[PBEsol+SOC] Ca2InRh3 in R-3m, #166: density of states within about 0.2 eV of the Fermi level = 0.707 states/eV per atom
[GAM] Ga3InNSb3 in P3m1, #156: density of states within about 0.2 eV of the Fermi level = 0.249 states/eV per atom